4H-SiC, Au_C, 4H polytype, hexagonal (h) C site, charge +1 by r2SCAN → on-site force constant of Au (softest direction) 16.5 eV/Å², on-site force constant of Au (intermediate direction) 16.5 eV/Å², on-site force constant of Au (stiffest direction) 29.4 eV/Å²